With r²SCAN, we obtain for cubic Ba1 Mg2 Tl1 (space group Fm-3m) a density of states within about 0.4 eV of the Fermi level of 0.387 states/eV per atom.
Calculations on Hf substituting for Ta in LuTaO4 (space group P2/c) (1 in 4) with WC (remark: doubtful) yield a net spin moment of the cell of 0.001 μB and a largest spin moment on one atom of 0.000 μB.
Calculations on cubic Cd1 Pb3 Se4 (space group Pm-3m) with optB88-vdW yield a calculated band gap of 0.0 eV.
With r²SCAN, we obtain for a sheet of Hf2TiSnS8 (space group Cm) (2 layers) (remark: doubtful) an electron affinity of 5.8 eV.
Calculations on monoclinic Cu2 O5 Se1 (space group C2/m) with GGA-PBE yield a mean distance from Se to its 4 nearest neighbours of 1.688 Å.
Calculations on monoclinic Al2 As1 Ga1 N2 (space group P2₁) with GGA-PBE yield a mean electron effective mass of 0.18 electron masses.
With DFT-LDA, we obtain for BaEuTi2O6 (space group I-42m) a net magnetic moment of 0.7 μB per atom.
With DFT-LDA, we obtain for carbon-site silicon (Si_C) in trigonal C1 Hf3 N2 (space group P-3m1) (1 out of 4) a substitution energy of 4.3 eV.
With DFT-LDA, we obtain for tetragonal Al1 Ga1 O6 W1 (space group P-42₁m) (remark: doubtful: it includes the strain energy of another functional's geometry) a formation energy of -2.6 eV per atom.
Calculations on a neutral vacant oxygen site (Va_O) in scheelite-type CaSeO₄ (24-site supercell) with HSE06@PBE yield a calculated widest gap near the Fermi level of 4.695 eV and a calculated gap between filled and empty levels of 4.695 eV.
Calculations on a (100)-oriented surface of orthorhombic O4 Ta1 W1 (space group Cmmm) (slab thickness = 14.0 Å) with GGA-PBE yield a work function of 4.4 eV.
Calculations on the (001) surface of Mn2Fe3 (space group Immm) (12.5 Å film) with PET-OMat-S (machine-learned potential) yield a surface energy of 2.7 J/m².
With GGA-PBEsol, we obtain for an atomically thin sheet of Ga1 In5 S1 Se3 Te2 a mean in-plane Young's modulus of the sheet of 50.54 N/m.
With DFT-LDA, we obtain for the (110) surface of CoCuAl2 (space group P4/mmm) (8.1 Å film) (remark: doubtful: it includes the strain energy of another functional's geometry) a surface energy of 1.9 J/m².
With r²SCAN, we obtain for Rb substituting for Ba in BaMg2P2 (space group P-3m1) (11.1% Rb) a calculated widest gap near the Fermi level of 1.535 eV and a calculated gap between filled and empty levels of 0.000 eV.
With DFT-LDA, we obtain for the (100) surface of Mg2SnSiN4 (space group I-4) (4.7 Å film) (remark: doubtful: it includes the strain energy of another functional's geometry) a surface energy of 1.9 J/m².
Calculations on cubic Fe1 Ge1 O6 Pb1 Ta1 (space group F-43m) with RPBE (remark: doubtful: it includes the strain energy of another functional's geometry) yield an energy of mixing from FePb2TaO6 and FeGe2TaO6 in the Fm-3m structure of 35.79 meV/atom.
With PBE+D3(BJ), we obtain for a neutral vacant selenium site (Va_Se) (site 2 of 3) in trigonal Hf1 S1 Se1 (space group P3m1) (36-site supercell) (remark: doubtful: the moment doesn't fit the electron count, so bands are partly filled on this k-mesh) a net spin moment of the cell of 1.697 μB and a largest spin moment on one atom of 0.203 μB.
With PET-MAD-S 1.6 (machine-learned potential), we obtain for monoclinic Ge4 S2 Se1 Te1 (space group Pc) (remark: doubtful: it includes the strain energy of another functional's geometry) an energy of mixing from Ge2SSe and Ge2STe in the Pmn21 structure of 5.649 meV/atom.
Calculations on cubic Ge1 Mn8 Ru4 Si3 (space group P-43m) with vdW-DF (remark: doubtful: it includes the strain energy of another functional's geometry) yield an energy of mixing from Mn2RuSi and Mn2RuGe in the F-43m structure of 2.099 meV/atom.
With GGA-PBEsol, we obtain for monoclinic Ge2 Ni1 Ru1 (space group P2₁) a shortest distance between two atoms of 2.411 Å.
Calculations on an atomically thin sheet of rhombohedral Mo1 S8 W3 (space group R3m) (thickness 1 layer) with GGA-PBEsol yield a hole mass (harmonic mean over directions) of 2.293 m_e.
Calculations on the (100) surface of Ti8CN3 (space group Cmmm) (3.5 Å film) with r²SCAN (remark: doubtful: it includes the strain energy of another functional's geometry) yield a surface energy of 2.5 J/m².
Calculations on tetragonal Au1 Si3 Sr1 (space group I4mm) with GGA-PBE yield a density of states within about 0.4 eV of the Fermi level of 0.289 states/eV per atom.
With PET-OMat-S (machine-learned potential), we obtain for palladium-site cobalt (Co_Pd) (next to 12 Pd) in trigonal Pd2 Pt1 (space group P-3m1) (1 out of 16) a substitution energy of 0.1 eV.
In the lab, GaAs (F-43m) shows an ionisation energy of 5.47 eV (vacuum-cleaved surface). With GGA-PBEsol, we obtain for a (11-20)-oriented surface of wurtzite GaAs (slab thickness = 10.0 Å) an ionization potential of 5.1 eV.
Calculations on a (11-20)-oriented surface of rhombohedral Ag1 Al1 (space group R-3m) (slab thickness = 8.8 Å) with GGA-PBE yield a work function of 4.4 eV.
With GGA-PBE, we obtain for a neutral vacant selenium site (Va_Se) in trigonal Hf2 S3 Se1 (space group P3m1) (24-atom cell, chemical potentials of the pure elements) (remark: doubtful: it includes the strain energy of another functional's geometry) a formation energy of 3.4 eV.
Calculations on monoclinic Nb1 Ta5 W6 (space group Cm) with GGA-PBE yield a density of states within about 0.4 eV of the Fermi level of 0.696 states/eV per atom and an energy of mixing from NbW and TaW in the Amm2 structure of -4.840 meV/atom.
Calculations on a (11-20)-oriented surface of wurtzite HgSe (slab thickness = 6.6 Å) with GGA-PBE yield a surface energy of 0.1 J/m².
With GGA-PBEsol, we obtain for a (010)-oriented surface of orthorhombic Nb1 Sb2 Ta1 (space group Imm2) (slab thickness = 5.6 Å) a surface energy of 1.8 J/m².
In experiments on SiO2 (amorphous), the ionisation energy is 9.4 eV. Calculations on a (110)-oriented surface of orthorhombic tridymite (SiO₂) (space group C222₁) (slab thickness = 4.4 Å) with PBEsol+D3(BJ) yield an ionization potential of 8.4 eV.